DFT results

When dissolved Al in NbN (space group P-6m2) (rich limits set by the pure elements or spontaneous vacancies, ignoring other compounds) is calculated with optB86b-vdW on r2SCAN geometries (remark: the same calculation in r2SCAN missed its lab check), the activation energy for Nb-vacancy-mediated diffusion at equilibrium under Nb-rich conditions, referenced to the most stable site is 5.98 eV and the Q (V_Nb mechanism, equilibrium, N-rich, from the most stable site) is 3.31 eV.